First-principles data

According to r2SCAN+rVV10, the band of the O-H stretch of weakly hydrogen-bonded OH bonded to Si (the lower in wavenumber of 2 such; 4 modes per cell) at the reacting site after the step O-SiMe3* + BCl3 → O-BCl2* + SiMe3Cl (earlier: SiMe3(NMe2) binds at O-H and loses NMe2 as HNMe2) on low-cristobalite SiO2(101) (single-silanol coverage: 4.9 nm⁻²) (cell area 1.6 nm²) (remark: such values missed their lab check in r2SCAN+rVV10; the product may have lower forms) has an ω_harm (lowest mode of the band) of 3733 cm⁻¹ and a highest harmonic frequency in the band of 3767 cm⁻¹.